Computed values

[r2SCAN meta-GGA] Nb2V5MnSiB4 (I4cm, No. 108): computed band gap = 0.00 eV
[r2SCAN, harmonic] B26P3 (P-1, No. 2): lowest optical phonon at Γ (negative if imaginary) by r2SCAN = 143 cm⁻¹, highest phonon at Γ without the LO shift by r2SCAN = 1124 cm⁻¹, lowest phonon among the waves that double the cell (negative if imaginary) by r2SCAN = -111 cm⁻¹, most imaginary phonon (negative, or 0 if there is none) by r2SCAN = -111 cm⁻¹, top of the phonon spectrum by r2SCAN = 1135 cm⁻¹
[r2SCAN meta-GGA] Ge5Si3O16 (Cmmm): net moment = 0.00 μB/atom
[r2SCAN+rVV10] CrNb2Se4 (P-3m1, No. 164): largest atomic moment = 3.48 μB, magnetisation = 0.00 T, size of the spin polarisation at Fermi level = 0.00 %, lead of parallel spins over the best other order = -90 meV per magnetic atom
[r2SCAN+DMFT at 600 K with a fixed double counting] Mn5B3 (I4/mcm), double counting: fixed, bands: r2scan, kelvin: 600: magnetic ions' share of the states at the poorer edge of the gap by DMFT, taken as 0 if there is no gap or a wide band sets it = 0.00 %
[r2SCAN+U] Mg2MnAl2V3O2(PO4)4(OH)F (Pm, No. 6) (remark: the magnetic order is undecided): net moment = 0.00 μB/atom
[r2SCAN+rVV10] SrCaAu2As2(211) surface (Pnnm, No. 58): surface energy = 0.85 J/m2
[r2SCAN+U+rVV10] MoBr3 (molybdenum tribromide) (R-3c, No. 167): largest atomic moment = 2.36 μB, magnetisation = 0.33 T, lead of parallel spins over the best other order = 6 meV per magnetic atom